Crystal & Space group & Case & experiment & Method & Remark & Result \\
\hline
Sc3As2S & - & (10-10) film, about 10 Å thick ({211} on the underlying cubic axes) & - & EV93 & - & density of electronic states g(E) within roughly 0.2 eV on either side of the Fermi level 0.814 states/eV per atom \\
tetragonal HfNiPd(110) surface & I4mm & thickness t = 9.3 Å & - & SevenNet-0 (machine-learned potential) & - & surface energy per unit area 1.30 J/m^2 \\
orthorhombic HfScTi$_{6}$ & Amm2 & - & - & MACE-MPA-0 (machine-learned potential) & - & θ$_{D}$^el 334.3 K \\
tetragonal GaPt$_{5}$Zn$_{4}$ & P4/mmm & - & - & r2SCAN & - & cell parameter a 2.852 Å; unit-cell parameter c 17.54 Å; volumetric mass density 15.21 g/cm^3; ⟨d$_{NN}$⟩ 2.654 Å; shortest interatomic contact 2.651 Å \\
1T-Te$_{2}$Ti & P$\bar{3}$m1 & - & - & rev-vdW-DF2 & - & density of electronic states g(E) within roughly 0.4 eV on either side of the Fermi level 0.552 states/eV per atom \\
corundum-type In2O3 & R-3c & Ca substituting for In, 1 in 16 & - & r2SCAN & - & cell parameter a 5.523 Å; unit-cell parameter c 14.62 Å; avg. dopant–NN distance (6 neighbors) 2.320 Å; volume change per atom 0.996 % \\
monoclinic Ge$_{3}$PdPt$_{7}$Si$_{5}$ & Pm & neutral Si-site vacancy (site 4 of 5), 32-atom simulation cell, with respect to the elemental phases & - & PET-OMAD-S (machine-learned potential) & - & defect formation enthalpy ΔH$_{f}$ 1.61 eV \\
orthorhombic MoSe$_{3}$TaTe & Pmm2 & Fe replacing Mo (next to 4 Se and 2 Te), doped with 12.5% iron & - & HSE06 & doubtful: the cells may be in different spin or electronic states, so their differences needn't come from the stated change & density of electronic states g(E) within roughly 0.4 eV on either side of the Fermi level 0.200 states/eV per atom \\
tetragonal NbTi(001) surface & P4/nmm & thickness t = 19.3 Å & - & LDA & - & density of electronic states g(E) within roughly 0.2 eV on either side of the Fermi level 1.584 states/eV per atom \\
monoclinic AgCuMgZn$_{6}$ & Cm & - & - & PET-OMat-S (machine-learned potential) & doubtful: the cell and its end members may not have kept one structure & ΔE$_{mix}$ vs. C2/m MgCu$_{2}$Zn$_{6}$ and C2/m MgAg$_{2}$Zn$_{6}$ 5.698 meV/atom \\
tetragonal BaO$_{4}$W & - & - & refractive index = 1.84 (tetragonal, at 1064 nm) & G0W0+BSE & - & E$_{b}$ (lowest direct exciton) 2.046 eV; energy of the first bright exciton 5.723 eV; n$_{BSE}$(589 nm) 1.851 \\
orthorhombic In$_{3}$ScZr$_{2}$(010) surface & Cmmm & thickness t = 13.3 Å & - & HSE06 & - & calculated bandgap energy 0.00 eV \\
monoclinic BiS$_{2}$Sb$_{3}$Se$_{2}$Te$_{2}$ & Cm & - & - & r2SCAN+rVV10 & doubtful: it includes the strain energy of another functional's geometry & ΔE$_{mix}$ vs. C2/m Sb$_{2}$SSeTe and C2/m Bi$_{2}$SSeTe -2.612 meV/atom \\
triclinic Ni$_{2}$Ti$_{13}$(010) surface & P$\bar{1}$ & thickness t = 12.8 Å & - & HISS & - & work function φ 3.32 eV \\
tetragonal MgNi$_{2}$Ta & P4/mmm & Zr replacing Ta, 1 in every 8 substituted & - & r2SCAN+SOC & doubtful: it includes the strain energy of another functional's geometry & energy of substitution -0.24 eV \\
orthorhombic Ni$_{7}$Pt$_{3}$(110) surface & Pmm2 & thickness t = 6.3 Å & - & PET-OMat-S (machine-learned potential) & - & surface energy per unit area 1.81 J/m^2 \\
orthorhombic Au$_{2}$Se$_{4}$SnSr & I222 & - & - & r2SCAN & - & cell parameter a 6.814 Å; lattice parameter b 7.923 Å; unit-cell parameter c 8.525 Å; volumetric mass density 6.611 g/cm^3; ⟨d$_{NN}$⟩ 2.550 Å; shortest interatomic contact 2.441 Å \\
Sr3InCrO6 & R-3c & - & - & GW (G0W0 from HSE06) & not the ground state & calculated largest gap near E$_{F}$ 3.784 eV; calculated HOMO-LUMO gap 3.784 eV \\
rhombohedral AuSbSn$_{2}$(11$\bar{2}$0) surface & R3m & thickness t = 6.2 Å & - & HSEsol & - & work function φ 4.42 eV \\
PdAgZn2 & Fm-3m & Pt substituting for Pd, 1 in 8 & - & r2SCAN+SOC & - & density of electronic states g(E) within roughly 0.4 eV on either side of the Fermi level 0.295 states/eV per atom \\
monoclinic C$_{2}$Cr$_{3}$Mo$_{3}$N$_{10}$W$_{6}$ & Cm & - & - & r2SCAN & doubtful: the cells may be in different spin or electronic states, so their differences needn't come from the stated change & ΔH$_{f}$ -0.31 eV atom⁻¹ \\
trigonal NO$_{2}$Zr$_{8}$(10$\bar{1}$0) surface & P$\bar{3}$m1 & thickness t = 17.5 Å & - & r2SCAN+D3(BJ) & - & density of electronic states g(E) within roughly 0.2 eV on either side of the Fermi level 0.755 states/eV per atom \\
hexagonal As$_{3}$Sn$_{3}$Y$_{10}$ & P$\bar{6}$2m & - & - & r2SCAN & - & cell parameter a 8.733 Å; unit-cell parameter c 6.385 Å \\
tetragonal Al$_{3}$NiPtRu(110) surface & P4mm & thickness t = 6.4 Å & - & HISS & doubtful & density of electronic states g(E) within roughly 0.2 eV on either side of the Fermi level 0.208 states/eV per atom \\